DFT results

Task: estimate the r²SCAN+rVV10 result for CoRu2S6 (space group P-3).
Answer: formation energy -0.65 eV per atom

Task: estimate the r²SCAN+U result for Sr2CoGaO5 (space group Cc).
Answer: net magnetic moment 0.00 μB per atom

Task: estimate the HSE06 hybrid DFT result for SrYMgZr2N5 (space group R3m).
Answer: theoretical band gap 1.53 eV

Task: estimate the r²SCAN+U+rVV10 result for LiV3OF11 (space group P21).
Answer: volume 11.8 Å³ per atom